DFT results

Compound  Case  Method  Remark  Result
H_i near the SiO2/Si-strained Si0.5Ge0.5(001) interface  z = 0.9 Å into a-SiO2 (z = 0 at interface 2), nearest bonded atoms 1 O at q = +1 and 1 Si at q = -1  HSE06  one site in one model; its rebonding leaves an atom further out short of a bond; this method missed its lab check  effective correlation energy U_eff at charge state 0 0.10 eV
interstitial H near the interface of Al2O3 on In-terminated InAs(001)  0.1 Å into the amorphous Al2O3 from interface 2, the lower cation-terminated (001) face of InAs against Al2O3, bonded to 1 O at charge +1, bonded to 1 O at charge -1  r2SCAN  one site in one model; includes a wider rearrangement of the stack; the H stays a proton, with its electrons on the stack's own atoms; a charge may be bound only by the small cell; an unsure charge correction; the same calculation in HSE06 missed its lab check  effective correlation energy U_eff at charge state 0 0.31 eV
Al vacancy in the near-interface region of Si3N4 on polar-face Al0.25Ga0.75N  Al0.25Ga0.75N (000-1) N-face against Si3N4, interface 2, 3.9 Å into Al0.25Ga0.75N, site bonded to 4 N  HSE06  one site in one model; this method missed its lab check  effective correlation energy U_eff at charge state 0 0.51 eV
oxygen interstitial close to the amorphous HfO2/amorphous InGaZn4O7 interface  on the a-HfO2 side, 0.1 Å from interface 2, bonds: 1 O at charge +2, 2 Hf and 1 In at charge -2  TASK  one site in one model; the defect moves or rebonds away from this site; not converged with the cell's size; its depth differs with its charge; the same calculation in HSE06 missed its lab check  effective correlation energy U_eff at charge state -1 -1.30 eV